Task: estimate the r2SCAN+rVV10 result for C20H22Br2I2N8O4S2 (space group #2).
Answer: me* at 4° from [101] 1.1 m₀ and electron effective mass along a direction 19° from [100] 48 m₀

Task: estimate the r2SCAN+rVV10 result for MnTi2S6 (space group P-3m1).
Answer: electron eff. mass (ab plane) 0.53 m₀ and electron effective mass along c 5.5 m₀

Task: estimate the r2SCAN+U+rVV10 result for Rb3TiCl6 (space group C2/c).
Answer: effective electron mass at 3° to the c direction 10 m₀ and b-axis electron effective mass 23 m₀

Task: estimate the r²SCAN result for LiScS2 (space group R-3m).
Answer: electron eff. mass (ab plane) 0.55 m₀ and electron effective mass along c 0.81 m₀